Simulation summary

- Ta4Rh, (110) film, about 10 Å thick ({310} on the underlying cubic axes), with Ti for the outermost Ta: PBEsol work function φ 3.73 eV
- tetragonal Sn1 V1 W1(110) slab (I4/mmm, #139), 6.7 Å thick layer: PBEsol surface energy σ 2.02 J m⁻²
- orthorhombic P3 S1 Sc4 (Cmmm, #65): PET-OMAD-S (machine-learned potential) volume 17.8 Å^3/atom
- Ti2Pt2Se5Te3 (P3m1): r²SCAN+D3(BJ) density of states within about 0.4 eV of the Fermi energy 0.446 states/eV per atom, spin polarisation in the vicinity of the Fermi level 16.63 %, max. atomic spin moment m$_{s}$ 0.219 Bohr magnetons
- L12 Ni$_{3}$Sn, Ti atom occupying a Sn lattice site, 25% Ti substitution: r2SCAN density of states within about 0.4 eV of the Fermi energy 0.710 states/eV per atom
- orthorhombic Ba1 Cu3 O4 (Cmmm, #65), Ag atom occupying a Cu lattice site (site 2 of 2), 1 of 12 replaced: r2SCAN net magnetic moment of the simulation cell (spin only) 3.994 Bohr magnetons, max. atomic spin moment m$_{s}$ 0.575 Bohr magnetons
- LiNbO3-type MgTiO$_{3}$, W atom occupying a Mg lattice site, 1 of 8 replaced: LDA net magnetic moment of the simulation cell (spin only) 1.997 Bohr magnetons, max. atomic spin moment m$_{s}$ 1.234 Bohr magnetons
- tetragonal Mo1 Pt4 W1(110) slab (P4/mmm, #123), 3.9 Å thick layer: HISS+SOC density of states within about 0.2 eV of the Fermi energy 0.682 states/eV per atom
- Zr2Co6B (Fm-3m), neutral B vacancy, 36-atom cell, from the pure elements: r²SCAN+rVV10 (remark: doubtful: it includes the strain energy of another functional's geometry) ΔE$_{f}$ 2.26 eV
- trigonal Al7 Ga1 P8 (P3m1, #156), neutral P vacancy defect (site 2 of 8), 48-atom host supercell: PBEsol (remark: doubtful: the moment doesn't fit the electron count, so bands are partly filled on this k-mesh) net magnetic moment of the simulation cell (spin only) 0.875 Bohr magnetons, max. atomic spin moment m$_{s}$ 0.058 Bohr magnetons
- YBiNb2O8 (I-4): SevenNet-0 (machine-learned potential) E$_{f}$ -2.61 eV/atom
- Y6NiSn2 (P-62m), Ge substituting for Sn, 1 in 6: vdW-DF2 (remark: doubtful: it includes the strain energy of another functional's geometry) substitution energy -0.17 eV
- Sc3Al2As3Se3 (Pmm2): r2SCAN Sc–neighbour distance averaged over the 4 closest atoms 2.604 Å
- Sc4In2AlN7 (Imm2), neutral N vacancy (site 2 of 7), 28-atom cell: r2SCAN average outward relaxation of the first-neighbor shell around the defect 0.044 Å, largest atomic shift in the host crystal 0.109 Å
- triclinic Br1 Cl5 Hg1 In1 Tl1 (P1, #1): PBEsol average high-frequency dielectric constant 3.834, directionally averaged long-wavelength refractive index 1.958
- Sc5Rh2Au (Fmmm), neutral Sc-on-Rh antisite, 32-atom cell: r²SCAN+SOC density of states within about 0.4 eV of the Fermi energy 0.972 states/eV per atom
- monoclinic Al1 Au6 Pd2 (C2/m, #12): PBEsol minimum optical phonon frequency ω$_{min}$ at the Γ point (imaginary modes negative) 23.54 cm^-1
- trigonal Hf2 S6 Sn1 (P$\bar{3}$1m, #162): LDA computed direct band gap 0.886 eV
- monoclinic Ir1 Mo3 Pt2(100) slab (P2/m, #10), 14.6 Å thick layer: LDA density of states within about 0.2 eV of the Fermi energy 0.737 states/eV per atom
- trigonal N3 U2(10$\bar{1}$1) slab (P$\bar{3}$m1, #164), 8.3 Å thick layer: PBEsol+SOC magnetic moment 0.46 μB per atom
- orthorhombic Ag1 Cs2 Cu1 O4(010) slab (Amm2, #38), 13.0 Å thick layer: HSE06 EA 2.18 eV
- FeCo3Ga4 (P4/mmm): HSE06 (remark: doubtful) VRH shear modulus G 64.29 GPa, polycrystalline Young's modulus (Hill) 161.6 GPa, second-order elastic constant C$_{11}$ 172.8 GPa, second-order elastic constant C$_{12}$ 76.84 GPa, second-order elastic constant C$_{13}$ 83.80 GPa, second-order elastic constant C$_{33}$ 161.7 GPa
- tetragonal Ag1 Au9 Mg2 (P4/mmm, #123), Pb atom occupying a Mg lattice site, 1 of 4 replaced: vdW-DF-C09 density of states within about 0.4 eV of the Fermi energy 0.301 states/eV per atom
- tetragonal C1 Sb2 Sc4 (I4/mmm, #139), neutral H interstitial defect, 35-atom host supercell: r2SCAN density of states within about 0.4 eV of the Fermi energy 0.679 states/eV per atom